DFT results

- clean (110) facet of Mo, MoO2Cl2 adsorbed on a full inhibitor layer of butanoic acid (bound by nPrCOOH → C4H7O* + O* + ½ H2; 3.9 per nm²), less one molecule per cell,, 1.54 nm² supercell: r²SCAN+rVV10 (remark: not checked against measurements) adsorption energy for molecular (undissociated) adsorption, negative if favorable -2.78 eV
- amorphous Si<sub>3</sub>N<sub>4</sub> with surface densities of 4.3 NH<sub>2</sub> and 4.3 NH per nm², methoxo(methyl)bis(methylcyclopentadienyl)hafnium adsorbed on a full inhibitor layer of acetic acid (bound by AcOH + NH2* → C2H3O2* + NH3; 4.3 per nm²), less one molecule per cell,, 1.16 nm² supercell: HSE06-D3(BJ)//r²SCAN+rVV10 (remark: not checked against measurements; one patch of a glass that a learned potential made; the slab has a lower form) adsorption energy for molecular (undissociated) adsorption, negative if favorable -1.11 eV
- aminated m-HfO<sub>2</sub>(001) slab carrying bridge-bonded NH<sub>2</sub> (3.8 nm⁻²) and bridge-bonded OH (3.8 nm⁻²), aniline adsorbed, 1.06 nm² supercell: HSE06-D3(BJ)//r²SCAN+rVV10 (remark: not checked against measurements; the slab has a lower form) adsorption energy for molecular (undissociated) adsorption, negative if favorable -1.09 eV
- clean (0001) facet of Ru, methoxo(methyl)bis(methylcyclopentadienyl)hafnium adsorbed on a full inhibitor layer of (dimethylamino)trimethylsilane (bound by SiMe3(NMe2) → SiC5H14N* + ½ H2; 1.9 per nm²), less one molecule per cell,, 1.57 nm² supercell: r²SCAN+rVV10 (remark: not checked against measurements) adsorption energy for molecular (undissociated) adsorption, negative if favorable -1.41 eV